Computed values

Formula; Symmetry; Functional; Average distance d_avg from Ta to the 4 nearest atoms [angstrom]; Average distance d_avg from Nb to the 4 nearest atoms [angstrom]
Zn4TaNbN6; Cm; r2SCAN; 1.948; 1.954